Computed values

When CdSnO3 [R32] is calculated with PBE+D3(BJ) (remark: doubtful: the gap is so narrow that the bands may be inverted), the electron effective mass is 0.12 electron masses.